Calculated properties

[r2SCAN-D4//PBE0-D3(BJ)] gas-phase reaction Ru(EtCp)Me(CO)2 → RuMe(CO)2 + EtCp (remark: not checked against measurements): bond dissociation enthalpy at 298 K = 394.6 kJ/mol
[LAK on r2SCAN geometries] amorphous In-Ga-Zn oxide (In:Ga:Zn = 2:1:2), In atom (neighbours O at 2.00, 2.05, 2.13 and 2.18 Å; nearest metal Zn at 3.15 Å; 2.49 Å from the defect) at an O vacancy (charge +1; the missing O was bonded to 1 In and 3 Zn; nearest metals Zn at 1.5 Å, Zn at 2.1 Å, In at 2.5 Å, Zn at 3.5 Å and Ga at 3.6 Å) (remark: a learned potential made the glass; it may ionize in a larger cell; this form is never the stable one in HSE06): s-projected atomic spin population (PAW sphere) = 0.009 electrons, spin-up minus spin-down p occupancy of the atom's PAW sphere = 0.011 electrons, d-orbital spin population in the atom's PAW sphere = 0.007 electrons
[a collision-limit estimate on ωB97M(2)//PBE0-D3(BJ)] gas-phase reaction Ca(dmae)2 → Ca(dmae) + dmae, dmae: 2-dimethylaminoethoxo (remark: not checked against measurements): log10 of an upper bound on the high-pressure rate constant in s⁻¹ at 200 °C = -29.4, log10 of an upper bound on the high-pressure rate constant in s⁻¹ at 300 °C = -20.6, log10 of an upper bound on the high-pressure rate constant in s⁻¹ at 400 °C = -14.5
[DFT (r2SCAN)] the Σ3 (110) twist grain boundary in fluorite NiSi2: largest interstitial void radius, measured to the nearest nucleus = 2.34 Å
[r2SCAN-D4/SMD//B3LYP-D4] OH⁻-mediated Si–O bond scission in the SiO2 model cluster SiF3-OSi(OH)2F in water, microsolvated by 3 extra waters, 1 mol/L etchant, associative route (remark: this method missed its lab check; the change with temperature is unreliable): log10(k_Eyring/s⁻¹) per bond at 80 °C with 1 mol/L etchant = 3.8
[rev-vdW-DF2] one carbon atom incorporated on the cobalt sublattice of CoAl at 2.1 Å below the Al/Co-terminated (110) face, off-site relaxation of C (remark: this method missed its lab check on pure metals): substitution energy with C referenced to gas-phase CH4 minus 2 H2 and Co to ferromagnetic bulk Co = 3.43 eV, impurity segregation energy, E(this site) − E(same site type 4.1 Å deep) = -1.74 eV
[B2GP-PLYP-D3(BJ)//ωB97X-D3(BJ)] the gas-phase dissociative ionization e⁻ + SiCl2(NHMe2) → SiCl(NHMe2)⁺ + Cl + 2 e⁻ (remark: not checked against measurements): 0 K thermochemical limit for the reaction = 10.27 eV
[DFT (r2SCAN)] amorphous InGaZnO4 quenched at 3 K/ps, In atom (bonded to 6 O at 2.06 to 2.30 Å), defect-free quenched configuration #3 (remark: such values missed their lab check, which had only other elements; a learned potential made the glass): nuclear quadrupole interaction constant C_Q(¹¹⁵In) = -180 MHz, electric-field-gradient (EFG) asymmetry η = 0.67
[rev-vdW-DF2] SiO2(101) (α-cristobalite, 4.9 single Si-OH/nm²), ordered monolayer of the aminosilane C15H35NOSi (O-H* + R-SiMe2(NMe2) → O-SiMe2R* + HNMe2, R = 11-hydroxyundecyl), areal density 2.45 nm⁻², 2-molecule supercell (remark: not checked against measurements): grafting energy per molecule from the vapour onto the ungrafted surface (favourable when negative) = -1.52 eV, SAM formation energy per area vs the unfunctionalized surface and gas-phase precursor (favorable when negative) = -3.7 eV/nm²
[RPBE//rev-vdW-DF2] Ru(10-15) with adsorbed Ru(C2H4) (remark: the same calculation in rev-vdW-DF2 missed its lab check): formation energy with Ru(s), CH4(g) and H2(g) as reference states = 1.75 eV
[RPBE] Ni-doped Rh Σ5 (310)[001] symmetric tilt grain boundary (fcc), one segregated atom for every 0.91 nm² of boundary (remark: the same calculation in r2SCAN missed its lab check): segregation energy at the preferred site with respect to the substitutional position in bulk Rh (negative = exothermic) = -0.17 eV
[binary-encounter-Bethe (BEB) theory on Hartree-Fock orbitals with an ωB97M-V threshold] gaseous SiH(NEt2)2, name: bis(diethylamido)hydridosilicon (remark: not checked against measurements): electron-impact total ionization cross section (TICS) at 8 eV = 0.331 Å², electron-impact total ionization cross section (TICS) at 10 eV = 0.820 Å², electron-impact total ionization cross section (TICS) at 12 eV = 1.60 Å², electron-impact total ionization cross section (TICS) at 15 eV = 3.77 Å², electron-impact total ionization cross section (TICS) at 20 eV = 9.92 Å², electron-impact total ionization cross section (TICS) at 30 eV = 19.4 Å²
[r2SCAN+rVV10] a free-standing (101) film of 5 cation layers cut from tetragonal (P42/nmc) HfO2, indexed on a 3.6 × 3.6 × 5.2 Å cell, with 2 × (O replaced by NH) on each face per 45 Å² cell (remark: not checked against measurements; it may have no barrier to the lower form; only metastable): surface energy γ (mean of both faces, relative to the crystal and free NH3 and H2O at 0 K) = 2.24 J/m^2, ΔE vs. bulk m-phase (P21/c) and free NH3 and H2O at 0 K = 753.9 meV per cation, ΔE_rxn of the bare slab with NH3, evolving H2O, per O exchanged for NH (negative if exothermic) = 0.959 eV, ΔE above the lowest-energy configuration found for the same film = 13 meV per cation
[r2SCAN+rVV10] Ge-substituted brookite TiO2 (4 Ge replacing Ti per 8 formula units), one quasi-random realization, no residual stress (remark: this method missed its lab check; these methods wrongly put other TiO2 phases below rutile; the brookite cell's phonons weren't tested): energy difference ΔE relative to the rutile structure = 62.6 meV per formula unit
[a collision-limit estimate on ωB97M(2)//PBE0-D3(BJ)] gas-phase reaction Cu(nacnac)(PF3) → Cu(nacnac) + PF3, nacnac: N,N'-dimethyl-2,4-pentanediiminato (remark: not checked against measurements): log10 of an upper bound on the high-pressure rate constant in s⁻¹ at 200 °C = 2.9, log10 of an upper bound on the high-pressure rate constant in s⁻¹ at 300 °C = 5.6, log10 of an upper bound on the high-pressure rate constant in s⁻¹ at 400 °C = 7.4
[DFT (r2SCAN)] a-In–Ga–Zn–O with cation ratio In:Ga:Zn = 4:2:3, O atom (neighbours Zn at 1.99 Å (which has 4 O), In at 2.06 Å (4 O), In at 2.18 Å (6 O), In at 2.18 Å (6 O); 3.22 Å from the defect) at an O vacancy (charge +1; the missing O was bonded to 3 In and 1 Zn; nearest metals Zn at 2.0 Å, In at 2.1 Å, In at 2.6 Å, In at 3.1 Å and Zn at 3.6 Å) (remark: not checked against measurements; a learned potential made the glass; it may ionize in a larger cell; this form is never the stable one in HSE06): contact hyperfine parameter for O-17 = -37.3 MHz, smallest-magnitude principal value of the ¹⁷O hyperfine tensor = -30.3 MHz, ¹⁷O HFC tensor principal value of intermediate magnitude = -30.6 MHz, largest-magnitude principal component of the oxygen-17 hyperfine interaction = -50.8 MHz